First-principles data

| Crystal | System | Method | Remark | Classical hole capture barrier at charge +1 from the configuration coordinate diagram [eV] | Marcus hole-capture barrier, q = +1 [eV] |
|---|---|---|---|---|---|
| m-HfO2 | vacancy–tin defect pair (VO–SnHf), O site with 3 Hf ligands, mean bond length 2.08 Å, net spin moment 0 μB when the charge is +2 and 1 μB when it is +1, metastable geometry at charge +1 | r2SCAN meta-GGA | one charge is never the lowest (negative U); the host also self-traps holes; such barriers missed their lab check, and real ones can be far lower | 0.26 | 0.21 |